DFT results

CH3CH(CH3)OH adsorbed on the Mo(110) surface precovered with 1.7 × 10^14 C6H6/cm² (A = 1.75 nm²) was studied in rev-vdW-DF2 (remark: this method missed its lab check on clean surfaces; the clean surface's cell may differ in width), where its adsorption energy relative to that on the clean surface (positive = destabilized) equals 0.19 eV.
Ir(CH2CHCH2)(CO)3 adsorbed on the Ir(111) surface precovered with 3.1 × 10^14 CH2CHCH2/cm² (A = 1.61 nm²) was studied in RPBE//rev-vdW-DF2 (remark: the same calculation in rev-vdW-DF2 missed its lab check on clean surfaces; a bond is so stretched that an adsorbate may be little more than its pieces; a ligand is bound by another atom than usual; an adsorbed state may be short-lived; it may split as it lands), where its adsorption energy relative to that on the clean surface (positive = destabilized) equals 2.12 eV.